Calculated properties

r2SCAN predicts that Be substituted at the Ta position in non-crystalline Ni50Ta50 (average over sites) (remark: a learned potential made the glass) has a magnetic moment of Be of 0 μB and a distance from Be to its nearest atom of 2.27 Å.

r2SCAN gives beryllium interstitial migration in ZrB2 (P6/mmm, no. 191) a magnetic moment of Be (in the lowest state) of 0 μB, a relaxation volume (in the lowest state) of 16.3 Å³ and a shortest Be-B distance (in the lowest state) of 1.95 Å.

r2SCAN gives an added Be atom in a-TiSi (relaxed from the largest voids, site-averaged) (remark: a learned potential made the glass) a magnetic moment of Be (at the easiest hop's saddle) of 0 μB and a distance from Be to its nearest atom (at the easiest hop's saddle) of 2.13 Å.